* SnSi3 (Pmma, no. 51), (100) slab, 8.0 Å film, hydrogen-capped: PBE electron affinity 3.86 eV
* Pt2SSe2Te (P3m1, no. 156), nanosheet, 1 layer: PW91 (remark: doubtful) electron affinity 4.92 eV
* B4PN3, nanosheet: HSE06 electron affinity 1.93 eV
* WMo2S6 (Cm, no. 8), nanosheet, 2 layers: PBEsol (remark: doubtful) electron affinity 4.25 eV
* InAl2P3 (Cmc2_1, no. 36), (100) slab, 17.9 Å film: PBE electron affinity 3.93 eV
* Ca2SrPBi, film, in (110) orientation,, about 9 Å thick (on the ordered crystal's own axes), with Sb for the outermost Bi: PBE electron affinity 3.22 eV
* Ga3AlIn2N6 (P31m, no. 157), (10-10) slab, 14.8 Å film: r2SCAN electron affinity 3.97 eV
* stishovite (silicon(IV) oxide), (100) slab, 10.5 Å film: LDA electron affinity 4.14 eV [lab value: SiO2 (phase not stated): electron affinity = 0.9 eV]
* YAl3N4 (Cm, no. 8), (010) slab, 6.6 Å film: HSE06@PBE electron affinity 2.12 eV
* Ge4Te3Se, nanosheet: PBE0@PBE electron affinity 2.85 eV
* m-gallium monotelluride, nanosheet, 1 layer: LDA electron affinity 3.66 eV
* Mg3H2Cl4 (I4/mmm, no. 139), (100) slab, 14.6 Å film: PBE+D3 electron affinity 3.49 eV
* skippenite (Bi2Se2Te) (R-3m, no. 166), nanosheet, 1 layer: RPBE+D3 electron affinity 4.71 eV
* zinc-blende ZnO, (110) slab, 11.3 Å film: HSE06@PBE electron affinity 4.70 eV [lab value: ZnO (P63mc): electron affinity = 4.2 eV (approximate)]
* MgV2O6 (magnesium metavanadate) (C2/m, no. 12), (110) slab, 6.4 Å film: LDA electron affinity 5.10 eV
* Pt4SSe7 (Pm, no. 6), nanosheet, 1 layer: LDA (remark: doubtful) electron affinity 4.63 eV